crystal  case  theory  remark  E(+1/0) − E_V, with E_V of Si [eV]
interstitial H in the SiO₂/Si(110) interface region  depth 2.2 Å in Si (interface 1), bonded to 2 Si in charge state +1 and to 1 Si in charge state -1  HISS  one site in one model; one charge is only metastable; the same calculation in HSE06 missed its lab check  1.49